Computed values

transition-state theory on optB88-vdW//r2SCAN+rVV10 predicts that MoF6 adsorbed on a full inhibitor layer of butylphosphonic acid (bound by BuPO3H2 + OH* → PC4H10O3* + H2O; 3.4 per nm²) on amorphous SiO2 with 4.1 OH per 100 Å² of surface (10 Pa gas pressure, 1.45 nm² cell) (remark: not checked against measurements; one patch of a glass that a learned potential made; the slab has a lower form; with estimated vibrations) has a log10 θ_eq of the intact molecule at 400 °C, neglecting reactions of -6.6.